Simulation summary

r²SCAN+U gives SrCo₂GeO₆ [C2/m, No. 12] a volume per atom of 12.2 Å3/atom.

r2SCAN meta-GGA gives the iron titanium nitride Fe₃TiN₄ [I4̄2m, No. 121] a magnetic moment of 0.00 μB/atom.

r²SCAN+rVV10 gives the yttrium niobium palladium selenide YNbPd₂Se₅ [P1̄, No. 2] a volume per atom of 22.4 Å3/atom.

r2SCAN meta-GGA gives ZrNbSi2 [P21/c] a volume per atom of 16.6 Å3/atom.

r²SCAN+rVV10 gives ordered NiSb₀.₅P₀.₅ [Pbcm, No. 57] a density of 7.72 g/cc, an energy relative to competing phases of 82 meV atom⁻¹, an E_coh of 4.36 eV per atom and an electronic DOS g(E_F) of 0.48 per eV per atom.

DFT (PBEsol) predicts that the nickel gallium arsenide Ni₃Ga₂As [Pnma, No. 62] has a volume per atom of 13.1 Å3/atom.

r2SCAN meta-GGA gives the Ho-Ti-Al compound HoTi₂Al [P1̄, No. 2] (spin-unpolarized) a volume per atom of 20.3 Å3/atom.

HSE06+TS (on r²SCAN+D4's structures) gives the tungsten sulfide W₂₆S₅₃ [Cm, No. 8] (scheme: MBD-FI, parts: layers) an E_exf (HSE06+TS) of 28.2 meV/Å^2.

r2SCAN meta-GGA gives the (0001) surface plane of manganese chromium vanadium telluride MnCr₆VTe₁₂ [P312, No. 149] an E_surf of 0.35 J/m^2.

HSE06 hybrid DFT gives NaBaTaReO₆ [P6₃mc, No. 186] a computed electronic band gap of 2.01 eV.

HSE06 hybrid DFT gives the thallium ruthenium oxide TlRuO₄ [P2/c, No. 13] a maximum on-site magnetic moment of 1.46 μB, a saturation magnetization of 0.00 T and an energy by which FM order is favored over the best competing order of -56 meV per magnetic atom.

r2SCAN meta-GGA gives the titanium ruthenium gallium germanide Ti₃RuGa₂Ge₃ [P2₁, No. 4] (remark: the magnetic order is undecided) a maximum on-site magnetic moment of 0.50 μB, a saturation magnetization of 0.03 T, an absolute spin polarisation at the Fermi level of 4 % and an energy by which FM order is favored over the best competing order of 0.0 meV per magnetic atom.